LDA predicts that FeCoB in Ima2 (under biaxial strain of +1.5% in the (001) plane, other dimensions fixed) has a net magnetic moment μ of 0.94 μB per atom.
PBEsol predicts that Pb2CGe in Pm has an enthalpy of formation of 0.60 eV/atom.
MACE-MPA-0 (machine-learned potential) predicts that W2SeTe3 in P3m1 (remark: doubtful: it includes the strain energy of another functional's geometry) has an energy measured from that of the Imm2 ordering with an unlike-pair fraction of 36% of 3.559 meV per atom.
PBEsol predicts that SnSiS in P4/nmm has a volume of 19.9 A^3/atom.